Simulation summary

- Ni5Si, (010)-oriented slab, slab thickness of about 11 Å: MS1 net moment 0.39 μB/atom
- Rb2OsF6 (space group Fm-3m): DFT-PBEsol net moment 0.22 μB/atom
- CuMoO4-III (space group P-1), (010) surface, 4.8 Å film: optB88-vdW (remark: not the ground state) net moment 0.01 μB/atom
- FeGa2Al6 (space group P-62m), (10-10) surface, 12.1 Å film: r²SCAN+SOC net moment 0.14 μB/atom